Q: What does DFT (r2SCAN) give for rhombohedral CdHgZn$_{3}$S$_{5}$ (cadmium mercury zinc sulfide) (R3m)?
A: The electron effective mass m* is 0.16 m0.

Q: What does DFT (PBEsol) give for RbKAuAs (Ama2)?
A: The electron effective mass m* is 0.32 m0.

Task: estimate the TM result for tetragonal Cs$_{2}$SnCl$_{4}$I$_{2}$ (I4/mmm).
Answer: electron effective mass m* 0.39 m0

Task: estimate the DFT (PBEsol) result for CdAlAsO (Pca21).
Answer: electron effective mass m* 0.10 m0

Q: What does DFT (r2SCAN) give for SnSi9 (Imm2) (remark: doubtful)?
A: The electron effective mass m* is 0.27 m0.

Task: estimate the DFT (PBEsol) result for AlInNb2O8 (P2).
Answer: electron effective mass m* 1.95 m0

Task: estimate the DFT (LDA) result for triclinic MgCd$_{5}$S$_{4}$Te$_{2}$ (P1).
Answer: electron effective mass m* 0.09 m0

Task: estimate the DFT (LDA) result for monoclinic AuBO$_{2}$ (C2/c) (remark: doubtful: it relaxed to a cell whose proportions differ from the given one's by over 8%).
Answer: electron effective mass m* 0.85 m0

Task: estimate the DFT (r2SCAN) result for trigonal TiSi$_{5}$C$_{6}$ (P3m1).
Answer: electron effective mass m* 1.05 m0

Q: What does DFT (PBEsol) give for orthorhombic HfZrSn$_{2}$O$_{8}$ (hafnium zirconium tin oxide) (Immm)?
A: The electron effective mass m* is 0.35 m0.

Q: What does DFT (PBEsol) give for CdZnSi2Sb2P2 (C2)?
A: The electron effective mass m* is 0.13 m0.

Q: What does rVV10 give for monoclinic Be$_{2}$Si$_{2}$PSb$_{3}$ (C2)?
A: The electron effective mass m* is 0.36 m0.

Q: What does PBEsol+D3(BJ) give for monoclinic MgSbSe$_{2}$I (C2/m)?
A: The electron effective mass m* is 0.30 m0.

Task: estimate the DFT (r2SCAN) result for rhombohedral Ga$_{6}$AlSb$_{7}$ (gallium aluminum antimonide) (R3m).
Answer: electron effective mass m* 0.03 m0

Q: What does DFT (LDA) give for tetragonal CdZn$_{2}$S$_{3}$ (cadmium zinc sulfide) (I$\bar{4}$m2) (+2.25% (001) biaxial strain, out-of-plane dimension fixed)?
A: The electron effective mass m* is 0.13 m0.

Task: estimate the DFT (r2SCAN) result for rhombohedral TlAsTe$_{2}$ (R3m).
Answer: electron effective mass m* 0.19 m0

Q: What does vdW-DF give for cubic Sr$_{6}$ZrO$_{8}$ (strontium zirconium oxide) (Fm$\bar{3}$m)?
A: The electron effective mass m* is 0.43 m0.

Q: What does DFT (r2SCAN) give for rhombohedral ZnSnCl$_{6}$ (zinc tin chloride) (R$\bar{3}$)?
A: The electron effective mass m* is 0.55 m0.

Task: estimate the DFT (PBEsol) result for rhombohedral BeHg$_{2}$Zn$_{2}$Te$_{5}$ (beryllium mercury zinc telluride) (R3m).
Answer: electron effective mass m* 0.04 m0

Task: estimate the DFT (r2SCAN) result for Al3InPAsSb2 (Amm2).
Answer: electron effective mass m* 0.18 m0

Task: estimate the r2SCAN+rVV10 result for Co4S3OCl4 (P3m1).
Answer: electron effective mass m* 1.79 m0

Task: estimate the DFT (PBEsol) result for rhombohedral Mg$_{2}$AlIn$_{3}$O$_{8}$ (magnesium aluminum indium oxide) (R$\bar{3}$m).
Answer: electron effective mass m* 0.27 m0

Task: estimate the DFT (r2SCAN) result for monoclinic Ba$_{3}$MoO$_{6}$ (barium molybdenum oxide) (C2/m).
Answer: electron effective mass m* 0.88 m0

Task: estimate the DFT (PBEsol) result for tetragonal Ba$_{4}$AsBiO (I4mm).
Answer: electron effective mass m* 0.17 m0

Q: What does optPBE-vdW give for trigonal BaTaNbF$_{6}$ (barium tantalum niobium fluoride) (P312)?
A: The electron effective mass m* is 0.27 m0.

Task: estimate the hybrid DFT (HSE06) result for rhombohedral CdB$_{2}$GeO$_{6}$ (R$\bar{3}$).
Answer: electron effective mass m* 0.49 m0

Q: What does mBJ give for monoclinic K$_{2}$Li$_{2}$PtO$_{4}$ (potassium lithium platinum oxide) (C2/m)?
A: The electron effective mass m* is 4.85 m0.

Task: estimate the optB88-vdW result for monoclinic ordered WTe$_{1.25}$Se$_{0.75}$ (Cm) (remark: doubtful).
Answer: electron effective mass m* 0.49 m0

Task: estimate the optB88-vdW result for Al2GaAs3 (R3).
Answer: electron effective mass m* 0.08 m0

Q: What does r2SCAN+D3(BJ)-ATM give for YNbO4 (C2/m)?
A: The electron effective mass m* is 1.25 m0.

Q: What does DFT (r2SCAN) give for hexagonal Ba$_{3}$Sr$_{3}$B$_{2}$P$_{2}$O$_{6}$ (P$\bar{6}$m2)?
A: The electron effective mass m* is 1.00 m0.

Task: estimate the r2SCAN+rVV10 result for triclinic Pt$_{2}$S$_{2}$ClF$_{3}$ (P1).
Answer: electron effective mass m* 0.89 m0